Simulation summary

double perovskite CoNbO6Sr2 (space group Fm-3m, cubic) was studied in r²SCAN, where its average volume per atom equals 12 A^3/atom. Sc2CuAgO4 (space group P-6m2) was studied in DFT-LDA, where its average volume per atom equals 13 A^3/atom. Bi2MgO6 (space group C2/m, monoclinic) was studied in r²SCAN, where its average volume per atom equals 12 A^3/atom. Within r²SCAN, F6InPd (space group P-1, triclinic) (+2.4% uniaxial strain along [100]) is found to have an average volume per atom of 14 A^3/atom.